CsMo6Se7 (R-3): calculated and measured properties

Band gap: calculated: r²SCAN 0.00 eV; HSE06 0.00 eV | measured: 0 eV (a metal, no gap)
Density: calculated: r²SCAN 6.09 g/cm³ | measured: 6.33 g/cm³ (X-ray density from lattice parameters)